DFT results

Crystal	Space group	System	Functional	Result
PdIrHfSc	F-43m	neutral Hf_Pd defect, 32-atom supercell	r2SCAN+D3(BJ)	N(E) within ~0.4 eV of EF 0.727 states/eV per atom
MgAl2O4	Cmcm	Sn substituting for Mg, 1 in 6	PBE0	calculated widest band gap in the vicinity of the Fermi level 4.317 eV; calculated occupied-unoccupied gap 4.317 eV